First-principles data

compound	space group	system	method	remark	result
wurtzite ZnO with Ti on 4.17% of the cation sites and compensating vacancies on 4.17% of the cation sites	-	stress-free, one quasi-random Zn44Ti2O48 cell, single domain	r²SCAN	the same calculation in r2SCAN+rVV10 missed its lab check	piezoelectric coefficient d$_{33}$ 14.0 pm/V; piezoelectric coefficient d$_{31}$ -6.7 pm/V; piezoelectric coefficient d$_{15}$ -12.5 pm/V; thin-film piezoelectric coefficient d33,f along c, substrate-clamped 7.11 pm/V
CH$_3$CH(CH$_2$)NC(CH$_3$)NCH(CH$_3$)CH$_3$* + O* → CH$_3$CH(CH)NC(CH$_3$)NCH(CH$_3$)CH$_3$* + OH* on Co(0001)	-	-	harmonic transition-state theory on rev-vdW-DF2	this method missed its lab check on barriers	log10 of the forward rate constant in s⁻¹ at 200 °C, per site at unit coverages 1.9; log10 of the forward rate constant in s⁻¹ at 300 °C, per site at unit coverages 3.9; log10 of the forward rate constant in s⁻¹ at 400 °C, per site at unit coverages 5.3; 300 °C reverse rate constant per site at unit coverages, log10(k/s⁻¹) 5.2
a-InGaZnO (In:Ga:Zn = 1:1:4)	-	H that isn't a hydroxyl's at an O vacancy holding one H (charge 0; with one electron trapped on metals)	LAK on r2SCAN geometries	not checked against measurements; a learned potential made the glass; such forms are almost never the stable ones; some sites may ionize in a larger cell	A$_{iso}$(¹H) (avg. of 4 sites) 55 MHz; lowest ¹H Fermi contact hyperfine coupling among 4 sites 5 MHz; maximum isotropic ¹H hyperfine coupling constant over 4 sites 113 MHz; variability (1 SD) of the Fermi contact term of the ¹H hyperfine interaction across 4 sites 50 MHz
AlTi	P4/mmm	one O atom captured by the Al monovacancy, O coordination: 1 Al + 4 Ti, one Ti shifted from Ti site to Al site, includes vacancy creation, O source: H$_2$O (H$_2$ evolved), reference for removed Al: pure element	RPBE on rescaled r2SCAN geometries	not checked against measurements; run without spin, though r2SCAN would give the crystal moments	energy of solution ΔE$_{sol}$ (ZPE not included) 0.66 eV; solution energy E$_{sol}$ with r²SCAN ZPE 0.45 eV
amorphous SiBCN with 8% H (modelled as Si28B24N54C8H10)	-	reaction Si-C + H2 → Si-H + H-C of one molecule with one Si-C bond, at one 1.82 Å bond picked for a low transition state, with the attacked Si bonded to 3 N and 1 C, and the leaving C to 1 B and 2 Si at angles of 106° and 133° to the bond	r2SCAN+rVV10	the glass is a bond-switching model; other bonds change too; this glass's gap and easiest reactions may be those of defects; the attacked bond doesn't fully break; counted from a lower form of the glass	ΔE$_{ZPE}$ at the TS (vs. free gas + empty glass) 0.06 eV; ZPE(products) − ZPE(free reactant molecule) − ZPE(empty glass) 0.23 eV
isolated C⁰–Ne⁰ atom pair	-	lowest-energy electronic solution found, vs. two non-interacting atoms	scalar-relativistic ωB97M-V	not checked against measurements	interatomic potential energy U(r) at r = 0.07 Å 7917.2 eV; interatomic potential energy U(r) at r = 0.1 Å 4736.5 eV; interatomic potential energy U(r) at r = 0.125 Å 3330.2 eV; interatomic potential energy U(r) at r = 0.15 Å 2445.8 eV; interatomic potential energy U(r) at r = 0.2 Å 1451.9 eV; interatomic potential energy U(r) at r = 0.25 Å 953.7 eV
isolated slab with 6 metal-atom layers built from bulk ferroelectric Pca21 ZrO$_2$ in the (010) orientation	-	polar c axis, 2×1 supercell, clean surfaces	one-shot HSE06 on r2SCAN+rVV10 orbitals and geometries	not checked against measurements; the k-mesh can miss a band edge	mean IE of the two faces 8.76 eV; electron affinity E$_{vac}$ − E$_C$ (avg. of both sides) 3.50 eV; computed bandgap energy (counting any surface states) 5.26 eV
amorphous HfO$_2$ surface bearing 6.7 OH groups per nm²	-	bis(cyclopentadienyl)ruthenium adsorbed, supercell area 1.19 nm², p$_{gas}$ = 10 Pa	transition-state theory on rev-vdW-DF2//r2SCAN+rVV10	not checked against measurements; one patch of a glass that a learned potential made	log₁₀ of the equilibrium fractional surface coverage of the undissociated molecule at 250 °C, reactions excluded -4.7
adsorbed CN on Si-terminated PtSi(011), with lattice axes ordered b < a < c	-	cell cross-section 1.58 nm^2	RPBE//rev-vdW-DF2	not checked against measurements; the surface itself rearranges; lies above a mixture of thinner and denser layers in rev-vdW-DF2	integral formation energy per adsorbate at 7.6 nm⁻² coverage, vs. CH$_4$(g), NH$_3$(g) and H$_2$(g) 3.21 eV
clean (111) surface of copper	-	surface Cu atom (bonded to 9 Cu, and to F of the adsorbate; level with the adsorbate-free surface's top heavy atom; one of 6 alike) beside reacted SF6 (split into F3S (with no bond to the surface) and 3 × F (on Cu)), at a coverage of 1.14/nm²	PBEsol ΔSCF on r2SCAN+rVV10 geometries	its lab check passed, but had no case like this; other products may be lower	BE(Cu 2p3/2) relative to the Fermi edge with single-line experimental calibration 932.41 eV; copper 2p3/2 core-electron binding energy shift (ΔCEBE) from the same level in the substrate -0.40 eV
α-cristobalite SiO2(101) with 4.9 single silanols per nm²	-	etch step (*NH)(*O)2SiF + HF(g) + NH3(g) → (*NH)(*O)SiF2 + *OH + NH3(g) (HF breaking the Si-O back bond, with NH3 as the proton's relay; NH in place of one of the site's O neighbours), 1.63 nm² cell	r2SCAN+rVV10	not checked against measurements; a lower adsorbed state, with the proton already passed, may exist	energy change on co-adsorbing the two unreacted molecules (negative means bound) -1.54 eV
Ru(0001), with a quarter layer of O in hcp hollows (2×2)	-	surface Ru atom (bonded to O and 9 Ru, and to Cl of the adsorbate; 1.1 Å below the adsorbate-free surface's top heavy atom; one of 2 alike) beside intact adsorbed HfCl4, coverage 0.99 per nm²	r2SCAN on r2SCAN+rVV10 geometries	-	ground-state Bader charge of Ru 0.31 e; net Bader charge of the core-ionized ruthenium atom, core-hole charge included -0.01 e